Simulation summary

C14H12F2N6O2S in P-1
functional: r²SCAN+SOC
SOC-corrected r2SCAN band gap: 2.96 eV

Ca<sub>2</sub>Mo<sub>2</sub>O<sub>12</sub>Ra<sub>3</sub>Sr in No. 115
functional: r²SCAN+SOC
SOC-corrected r2SCAN band gap: 2.49 eV

C10H10O2 in P-1
functional: r²SCAN+SOC
SOC-corrected r2SCAN band gap: 2.39 eV

Ag<sub>2</sub>AsRbSe<sub>4</sub> in No. 23
functional: r²SCAN+SOC
SOC-corrected r2SCAN band gap: 0.17 eV

Tl3CeCl7 in Cm
functional: r²SCAN+SOC
SOC-corrected r2SCAN band gap: 0.91 eV

Ba<sub>2</sub>CsH<sub>11</sub>Ni<sub>2</sub> in No. 139
functional: r²SCAN+SOC
SOC-corrected r2SCAN band gap: 0.49 eV

Mg<sub>2</sub>O<sub>8</sub>Ti<sub>3</sub> in No. 12
functional: r²SCAN+SOC
SOC-corrected r2SCAN band gap: 2.94 eV

Br<sub>2</sub>C<sub>6</sub>F<sub>4</sub> in No. 14
functional: r²SCAN+SOC
SOC-corrected r2SCAN band gap: 3.42 eV